1. Ti3GeN (Cmcm): r2SCAN Drude plasma frequency in the a direction 4.5 eV, ωp (E ∥ b) 2.2 eV, plasma frequency ωp along c 2.6 eV
2. Cu2ZnSnS4 (I-4): r2SCAN average second-order on-site IFC of Cu atoms 60 N/m, average second-order on-site IFC of Zn atoms 104 N/m, average second-order on-site IFC of Sn atoms 208 N/m, average second-order on-site IFC of S atoms 147 N/m
3. CaO2 (C2/c), conduction electrons: HSE06 + SOC peak thermoelectric power factor per relaxation time at 300 K 17 ×10¹⁰ W/(m K² s), peak thermoelectric power factor per relaxation time at 600 K 39 ×10¹⁰ W/(m K² s), peak thermoelectric power factor per relaxation time at 900 K 57 ×10¹⁰ W/(m K² s)
4. Zr9Se2 (I4_1/amd): r2SCAN computed bandgap energy 0.00 eV
5. ordered Ba2Ge0.5Si0.5S4 (Pmc2_1): r²SCAN+rVV10 and r²SCAN C11 83.6 GPa, C12 19.2 GPa, C13 28.8 GPa, C22 50.6 GPa, C23 32.1 GPa, C33 82.0 GPa
6. CuIn3P2Te2 (P-4m2), conduction electrons: HSE06 + SOC peak τ-scaled power factor σS²/τ at 300 K under the constraint abs(S) ≥ 100 μV K⁻¹ 1.1 ×10¹⁰ W/(m K² s), peak τ-scaled power factor σS²/τ at 600 K under the constraint abs(S) ≥ 100 μV K⁻¹ 3.0 ×10¹⁰ W/(m K² s)
7. Sc2Rh5AlB2 (P4/mbm): r²SCAN + SOC (remark: The undoped crystal's own electrons and holes change the coefficient by 10 μV/K or more up to 10²¹ per cm³ at 300 K, up to 10²¹ at 600 K and up to 10²¹ at 900 K, and the second set's often at heavier doping and lower temperature too. Those values hang on the overlap, and on giving electrons and holes the same relaxation time. r2SCAN can close a real gap. HSE06 gives these bands no gap) intrinsic conductivity per unit relaxation time (σ/τ) at T = 300 K 130 ×10¹⁸ per Ω m s, intrinsic conductivity per unit relaxation time (σ/τ) at T = 600 K 130 ×10¹⁸ per Ω m s, intrinsic conductivity per unit relaxation time (σ/τ) at T = 900 K 130 ×10¹⁸ per Ω m s
8. YSc3O6 (Ia-3): r2SCAN electron Fröhlich parameter αe 2.52, polaronic binding energy of a conduction electron 205 meV, electron polaron effective mass 1.8 m_e, αh 5.29, h⁺ polaron binding energy 450 meV, effective LO phonon energy ħω_LO 79 meV